the gas-phase reaction SnI4 + NH3 → SnI3(NH2) + HI was studied in transition-state theory on CCSD(T)//ωB97M-V (remark: not checked against measurements; the saddle lies below the separated products; the barrier from the reactants' complex may be much higher), where its decadic logarithm of the rate per molecule (s⁻¹) at T = 200 °C with 100 Pa of the co-reactant equals -5.9, its decadic logarithm of the rate per molecule (s⁻¹) at T = 300 °C with 100 Pa of the co-reactant equals -4.3 and its decadic logarithm of the rate per molecule (s⁻¹) at T = 400 °C with 100 Pa of the co-reactant equals -3.1.
an isolated pair of neutral Ni and As atoms (lowest electronic state found, head-on collision, by centre-of-mass energy) was studied in scalar-relativistic ωB97M-V (remark: not checked against measurements), where its distance of closest approach at 1 eV equals 1.697 Å, its distance of closest approach at 3 eV equals 1.601 Å, its distance of closest approach at 10 eV equals 1.433 Å, its distance of closest approach at 30 eV equals 1.230 Å, its distance of closest approach at 100 eV equals 0.995 Å and its distance of closest approach at 300 eV equals 0.785 Å.
An As-on-Y substitution in rhombohedral yttrium oxyfluoride was studied in DD-RSH-CAM, where its closest arsenic–oxygen distance, charge state +2 equals 1.67 Å, its As displacement from the ideal lattice site, charge state +2 equals 0.74 Å, its closest arsenic–oxygen distance, charge state 0 equals 1.80 Å, its As displacement from the ideal lattice site, charge state 0 equals 0.43 Å, its closest arsenic–oxygen distance, charge state -2 equals 1.86 Å and its As displacement from the ideal lattice site, charge state -2 equals 0.95 Å.
Within r2SCAN-D4//ωB97X-D3(BJ), the bimolecular gas-phase abstraction step SiH₃ + SiHCl₃ → SiH₃Cl + SiHCl₂ (remark: the same calculation in ωB97M-V missed its lab check on activation energies) is found to have an enthalpy of the doublet transition state relative to the separated reactants at 298 K of 64.5 kJ/mol.